{"compound": "OH-terminated α-cristobalite SiO2(101) with 4.9 OH nm⁻² as single silanols", "system": "reaction O-SiH2(NHtBu)* + HCOOH → O-SiH2(O2CH)* + tBuNH2 (co-reactant's ligand exchange; following O-H* + SiH2(NHtBu)2 → O-SiH2(NHtBu)* + tBuNH2; the grafted Si is bonded to one O of the surface), 1.63 nm² cell", "method": "HSE06-D3(BJ)//r²SCAN+rVV10", "remark": "r2SCAN+rVV10 missed its lab check on barriers; a barrierless path may exist; a higher saddle may lie on the way; a lower path may exist; the saddle covers only a later part of the step", "activation energy from the adsorbed state [eV]": 0.34, "energy of the transition state with respect to the infinitely separated reactants [eV]": -0.39, "overall activation energy (maximum energy increase from any state to any later state, including desorption) [eV]": 0.77}